DFT results

| Formula | System | Functional | Remark | Result |
|---|---|---|---|---|
| the reaction Al(acac)(CH3)* → Al(CH3)* + acac* on Al-terminated θ-CuAl2(001) | acac: acetylacetonate | optB88-vdW//rev-vdW-DF2 | this method puts whole depositions too far uphill; the surface itself rearranges | reaction energy (each species adsorbed separately) 0.62 eV |
| conversion of IrCl3* + SiI3* into IrCl2* + SiClI3* on the Si-terminated IrSi(011) slab (bulk cell with b < a < c) | - | RPBE//rev-vdW-DF2 | this method puts whole depositions too far uphill; a bond is so stretched that an adsorbate may be little more than its pieces | reaction energy (each species adsorbed separately) 0.60 eV |
| Mo(110) with 5.4 Cl per nm² on its terrace | etch step *MoCl3 + *Cl → MoCl4(g) (the Mo is an adatom, and takes Cl from the terrace), 1.12 nm² cell | RPBE//r²SCAN+rVV10 | not checked against measurements; the open-shell product is less sure | reaction energy (to the separated products) 2.10 eV; desorption energy of the gaseous product (from its lowest adsorbed form found) 2.90 eV |
| Ru(0001) with 1.0 F per nm² on its terrace | etch step *RuOF2 + *F → RuOF3(g) (the Ru is an adatom, and takes F from the terrace), 1.01 nm² cell | rev-vdW-DF2//r²SCAN+rVV10 | not checked against measurements | reaction energy (to the adsorbed products, before desorption) 0.53 eV; reaction energy (to the adsorbed product in its lowest form found) 0.25 eV |